Calculations on the K_Ba defect in Na9Ba10AgTe10F10 (P-4, tetragonal) with the study of a defect (r²SCAN+rVV10, against HSE06's band edges, with one trapped carrier's self-interaction removed) yield an E_form (mid-gap Fermi level, growth conditions favoring the defect) of -0.22 eV.
Calculations on Li on Mg's site in MgAl2SnN4 (Pc) with the study of a defect (r²SCAN+rVV10, against HSE06's band edges, with one trapped carrier's self-interaction removed) yield an E_form (mid-gap Fermi level, growth conditions favoring the defect) of 1.69 eV.
With the study of a defect (r²SCAN, against HSE06's band edges), we obtain for the F_i defect in ordered Ga0.5Al1.5O3 (P21, monoclinic) an E_form (mid-gap Fermi level, growth conditions favoring the defect) of 5.09 eV and an interstitial incorporation energy of fluorine from its elemental phase, with the Fermi level at the centre of the band gap of 2.13 eV.
Calculations on the Li_Mg defect in Mg6PtHf5I36 (P321, trigonal) with the study of a defect (r²SCAN+rVV10, against HSE06's band edges, with one trapped carrier's self-interaction removed) yield an E_form (mid-gap Fermi level, growth conditions favoring the defect) of 0.36 eV.
Calculations on interstitial H in BaSi4O9 (P-6c2) with the study of a defect (r²SCAN, against HSE06's band edges) yield an E_form (mid-gap Fermi level, growth conditions favoring the defect) of 1.53 eV.
Calculations on the H_i defect in famatinite In0.25Ga0.75As with the study of a defect (r²SCAN+rVV10, against HSE06's band edges) yield an E_form (mid-gap Fermi level, growth conditions favoring the defect) of 1.96 eV.
Calculations on the H_i defect in Hf2TiSnO8 (P2, monoclinic) with the study of a defect (r²SCAN, against HSE06's band edges) yield an E_form (mid-gap Fermi level, growth conditions favoring the defect) of 0.06 eV.
Calculations on the Zn_Ga defect in ordered AgGa1.5Al0.5O4H (Pm, monoclinic) with the study of a defect (r²SCAN+rVV10, against HSE06's band edges) yield an E_form (mid-gap Fermi level, growth conditions favoring the defect) of 0.62 eV.
With the study of a defect (r²SCAN, against HSE06's band edges), we obtain for interstitial H in YCu2ScTe4 (P3m1) an E_form (mid-gap Fermi level, growth conditions favoring the defect) of 1.39 eV.
With the study of a defect (r²SCAN, against HSE06's band edges), we obtain for the H_i defect in KMg2BiTe (Pnnm, orthorhombic) an E_form (mid-gap Fermi level, growth conditions favoring the defect) of 1.52 eV.
Calculations on In on Ge's site in GeAs (P-1) with the study of a defect (r²SCAN, against HSE06's band edges) yield an E_form (mid-gap Fermi level, growth conditions favoring the defect) of 0.78 eV.
With the study of a defect (r²SCAN, against HSE06's band edges), we obtain for the H_i defect in AgCu2TaTe2S2 (Cmm2, orthorhombic) an E_form (mid-gap Fermi level, growth conditions favoring the defect) of 1.99 eV.
With the study of a defect (r²SCAN, against HSE06's band edges), we obtain for Cs vacancy in CsWO3F (P-6) an E_form (mid-gap Fermi level, growth conditions favoring the defect) of 0.51 eV.
With the study of a defect (r²SCAN+rVV10, against HSE06's band edges), we obtain for the Co_i defect in MoTe2O7 (Pmn21, orthorhombic) an E_form (mid-gap Fermi level, growth conditions favoring the defect) of 1.43 eV and an interstitial incorporation energy of cobalt from its elemental phase, with the Fermi level at the centre of the band gap of 0.04 eV.
Calculations on the Sb_Te defect in Li2Te (Pnma, orthorhombic) with the study of a defect (r²SCAN+rVV10, against HSE06's band edges) yield an E_form (mid-gap Fermi level, growth conditions favoring the defect) of 0.21 eV.
Calculations on the P_S defect in SrCuMgGaS4 (P31, trigonal) with the study of a defect (r²SCAN, against HSE06's band edges) yield an E_form (mid-gap Fermi level, growth conditions favoring the defect) of 1.28 eV.
Calculations on the H_i defect in ordered Cd0.75Zn0.25Te (P3m1, trigonal) with the study of a defect (r²SCAN+rVV10, against HSE06's band edges) yield an E_form (mid-gap Fermi level, growth conditions favoring the defect) of 1.98 eV.
Calculations on the H_i defect in Zr2O2SeS (P4/nmm, tetragonal) with the study of a defect (r²SCAN+rVV10, against HSE06's band edges) yield an E_form (mid-gap Fermi level, growth conditions favoring the defect) of 1.02 eV.
With the study of a defect (r²SCAN, against HSE06's band edges), we obtain for Na on Sr's site in Sr2InPaO6 (P21/c) an E_form (mid-gap Fermi level, growth conditions favoring the defect) of 0.00 eV.
With the study of a defect (r²SCAN+rVV10, against HSE06's band edges), we obtain for interstitial H in BeGeAs2 (I-42d) an E_form (mid-gap Fermi level, growth conditions favoring the defect) of 2.16 eV.
With the study of a defect (r²SCAN, against HSE06's band edges), we obtain for P on S's site in Ag2BeGeS4 (Pmn21) an E_form (mid-gap Fermi level, growth conditions favoring the defect) of 0.90 eV.
Calculations on the K_Ba defect in BaPbTe2 (R-3m, rhombohedral) with the study of a defect (r²SCAN, against HSE06's band edges) yield an E_form (mid-gap Fermi level, growth conditions favoring the defect) of -0.37 eV.
Calculations on the H_i defect in LaBiOSe2 (P4/nmm, tetragonal) with the study of a defect (r²SCAN+rVV10, against HSE06's band edges) yield an E_form (mid-gap Fermi level, growth conditions favoring the defect) of 0.46 eV.
Calculations on interstitial H in PbY6Ge2S14 (P3) with the study of a defect (r²SCAN, against HSE06's band edges) yield an E_form (mid-gap Fermi level, growth conditions favoring the defect) of 1.48 eV.
Calculations on the Ca_In defect in ordered In0.5Al0.5P (I-42d, tetragonal) with the study of a defect (r²SCAN, against HSE06's band edges, with one trapped carrier's self-interaction removed) yield an E_form (mid-gap Fermi level, growth conditions favoring the defect) of 1.51 eV.
With the study of a defect (r²SCAN+rVV10, against HSE06's band edges), we obtain for the Zr_Al defect in ordered In0.5Al0.5N (Cm, monoclinic) an E_form (mid-gap Fermi level, growth conditions favoring the defect) of -0.02 eV.
Calculations on the P_S defect in CdZnBe3S5 (P21, monoclinic) with the study of a defect (r²SCAN+rVV10, against HSE06's band edges, with one trapped carrier's self-interaction removed) yield an E_form (mid-gap Fermi level, growth conditions favoring the defect) of 0.77 eV.
With the study of a defect (r²SCAN, against HSE06's band edges, with one trapped carrier's self-interaction removed), we obtain for the Na_Sr defect in Sr4BiSe2I (I4/mmm, tetragonal) an E_form (mid-gap Fermi level, growth conditions favoring the defect) of 0.53 eV.
With the study of a defect (r²SCAN, against HSE06's band edges, with one trapped carrier's self-interaction removed), we obtain for the Li_Zn defect in ordered Mg1.5Zn3.5TeO8 (C2221, orthorhombic) an E_form (mid-gap Fermi level, growth conditions favoring the defect) of 0.87 eV.
With the study of a defect (r²SCAN+rVV10, against HSE06's band edges), we obtain for the H_i defect in monoclinic Cu2GeS3 an E_form (mid-gap Fermi level, growth conditions favoring the defect) of 1.71 eV.
With the study of a defect (r²SCAN+rVV10, against HSE06's band edges), we obtain for the C_N defect in ZrSi2N4 (P-3m1, trigonal) an E_form (mid-gap Fermi level, growth conditions favoring the defect) of 1.86 eV.
With the study of a defect (r²SCAN, against HSE06's band edges), we obtain for the Cl_S defect in ordered CdSe0.75S0.25 (P-43m, cubic) an E_form (mid-gap Fermi level, growth conditions favoring the defect) of -0.37 eV.